compound  system  method  remark  result
polar o-phase (Pca21) HfO2 (111) film with 3 layers of metal ions and vacuum on both sides  polar axis c, bare  r²SCAN+rVV10  not checked against measurements  mean bond length in cation layer 1 (counted from the polarization's positive face) 2.101 Å; mean bond length in cation layer 2 (counted from the polarization's positive face) 2.123 Å; mean bond length in cation layer 3 (counted from the polarization's positive face) 2.107 Å
polar o-phase (Pca21) Hf0.5Zr0.5O2 (110) film with 8 layers of metal ions and vacuum on both sides  polar axis c, Hf and Zr in alternate planes, in-plane lattice relaxed, with areas as cut, bare  r²SCAN+rVV10  not checked against measurements  mean bond length in cation layer 1 (counted from the surface, mean of both faces) 2.070 Å; mean bond length in cation layer 2 (counted from the surface, mean of both faces) 2.134 Å; mean bond length in cation layer 3 (counted from the surface, mean of both faces) 2.137 Å; mean bond length in cation layer 4 (counted from the surface, mean of both faces) 2.141 Å